First-principles data

1. Ni2In-type dirubidium sulfide: r²SCAN+rVV10 field gradient Vzz (S) 0.62 ×10²¹ V/m², field gradient's asymmetry (S) 0.00, quadrupole coupling size (S) 1.03 MHz, highest NQR line (S) 0.517 MHz
2. Na3 Sc2 Te6 Ti1 in C2/m, No. 12: r²SCAN+rVV10 field gradient Vzz (Sc) -0.41 ×10²¹ V/m², field gradient's asymmetry (Sc) 0.12, quadrupole coupling size (Sc) 2.20 MHz, highest NQR line (Sc) 0.471 MHz, field gradient Vzz (Ti) 7.29 ×10²¹ V/m², field gradient's asymmetry (Ti) 0.29
3. Cs2 Li2 S4 Ti1 in P4₂/mcm, No. 132: r²SCAN+rVV10 field gradient Vzz (Cs) -2.54 ×10²¹ V/m², field gradient's asymmetry (Cs) 0.57, quadrupole coupling size (Cs) 0.211 MHz, highest NQR line (Cs) 0.044 MHz, field gradient Vzz (Li) 0.068 ×10²¹ V/m², field gradient's asymmetry (Li) 0.66
4. Br1 O1 Rb3 in Pm3̄m, No. 221: r²SCAN+rVV10 field gradient Vzz (Rb) -21.0 ×10²¹ V/m², field gradient's asymmetry (Rb) 0.00, quadrupole coupling size (Rb) 67.6 MHz, highest NQR line (Rb) 33.8 MHz, field gradient Vzz (O) 0.00 ×10²¹ V/m², field gradient Vzz (Br) 0.00 ×10²¹ V/m²
5. hcp Eu in P63/mmc: r²SCAN field gradient Vzz (Eu) 1.88 ×10²¹ V/m², field gradient's asymmetry (Eu) 0.00, quadrupole coupling size (Eu) 41.1 MHz, highest NQR line (Eu) 12.3 MHz
6. Ba1 La1 Zn10 in Pmmm, No. 47: r²SCAN field gradient Vzz (Ba) 3.23 ×10²¹ V/m², field gradient's asymmetry (Ba) 0.83, quadrupole coupling size (Ba) 18.4 MHz, highest NQR line (Ba) 10.2 MHz, field gradient Vzz (La) 1.71 ×10²¹ V/m², field gradient's asymmetry (La) 0.31
7. In1 Mn2 Ni9 in P4/mmm, No. 123: r²SCAN field gradient Vzz (Mn) -0.13 ×10²¹ V/m², field gradient's asymmetry (Mn) 0.00, quadrupole coupling size (Mn) 1.06 MHz, highest NQR line (Mn) 0.319 MHz, field gradient Vzz (In) 0.94 ×10²¹ V/m², field gradient's asymmetry (In) 0.00
8. Bi2MgZrO6 in R3: r²SCAN field gradient Vzz (Mg) 0.68 ×10²¹ V/m², field gradient's asymmetry (Mg) 0.00, quadrupole coupling size (Mg) 3.28 MHz, highest NQR line (Mg) 0.985 MHz, field gradient Vzz (Zr) 6.38 ×10²¹ V/m², field gradient's asymmetry (Zr) 0.00
9. Al3 Os1 U2 in P6₃/mmc, No. 194: r²SCAN field gradient Vzz (Al) -1.81 ×10²¹ V/m², field gradient's asymmetry (Al) 0.02, quadrupole coupling size (Al) 6.40 MHz, highest NQR line (Al) 1.92 MHz
10. Ca4 In5 Y1 in P4/mmm, No. 123: r²SCAN field gradient Vzz (Y) 3.17 ×10²¹ V/m², field gradient's asymmetry (Y) 0.00
11. Cu2 Sr2 Zn3 in C2/m, No. 12: r²SCAN field gradient Vzz (Sr) -7.37 ×10²¹ V/m², field gradient's asymmetry (Sr) 0.80, quadrupole coupling size (Sr) 54.3 MHz, highest NQR line (Sr) 8.57 MHz, field gradient Vzz (Cu) 4.97 ×10²¹ V/m², field gradient's asymmetry (Cu) 0.28
12. K2Pa2PuSe6 in C2/m: r²SCAN+rVV10 field gradient Vzz (K) -1.12 ×10²¹ V/m², field gradient's asymmetry (K) 0.09, quadrupole coupling size (K) 1.63 MHz, highest NQR line (K) 0.817 MHz
13. C6 Ca3 Fe2 Mg1 O18 in P1̄, No. 2: r²SCAN+U field gradient Vzz (Mg) -0.22 ×10²¹ V/m², field gradient's asymmetry (Mg) 0.36, quadrupole coupling size (Mg) 1.05 MHz, highest NQR line (Mg) 0.309 MHz, field gradient Vzz (Fe) 19.1 ×10²¹ V/m², field gradient's asymmetry (Fe) 0.14
14. In1 Rh2 Ta1 in I4/mmm, No. 139: r²SCAN field gradient Vzz (In) 2.96 ×10²¹ V/m², field gradient's asymmetry (In) 0.00, quadrupole coupling size (In) 55.2 MHz, highest NQR line (In) 9.20 MHz
15. Cs2CeThSe4 in P2/m: r²SCAN+rVV10 field gradient Vzz (Th) 8.10 ×10²¹ V/m², field gradient's asymmetry (Th) 0.52, quadrupole coupling size (Th) 609 MHz, highest NQR line (Th) 174 MHz
16. Cl2 Cu1 O2 Pb2 in I4/mmm, No. 139: r²SCAN+U+rVV10 field gradient Vzz (O) 6.76 ×10²¹ V/m², field gradient's asymmetry (O) 0.09, quadrupole coupling size (O) 4.19 MHz, highest NQR line (O) 1.25 MHz, field gradient Vzz (Cl) -0.76 ×10²¹ V/m², field gradient's asymmetry (Cl) 0.00